MACE-MPA-0 (machine-learned potential) run on In4GeO8 (#12) finished: bulk modulus = 76 GPa
LDA run on Ag3Cu3In2 (#6) finished: volume = 15.2 Å³ per atom
PBE+U run on Na2CrI6O18 (#2) finished: net moment = 0.07 μB per atom
LDA run on Fe2PCl (#99), -1% uniaxial strain along [110] finished: net moment = 1.05 μB per atom
LDA run on Fe3NiB2 (#42), -2% biaxial strain in the (001) plane finished: density of states within about 0.2 eV of the Fermi level = 0.912 states/eV per atom, spin polarisation near the Fermi level = -29.42 %, largest spin moment on one atom = 1.419 μB, energy relative to the unstrained cell = 7.881 meV/atom, mean in-plane stress, positive in tension = -8.499 GPa
PBEsol run on ScInO3 (#155), +3% biaxial strain in the (0001) plane, other dimensions held (remark: doubtful) finished: hole mass (harmonic mean over directions) = 1.531 m_e
PBE run on Zn2SnGeN4 (Pc) (remark: without LO-TO splitting) finished: top optical phonon = 686 cm⁻¹
rev-vdW-DF2 run on In3Ga2AlN6 (#8), at 4 GPa finished: volume = 13.3 Å³ per atom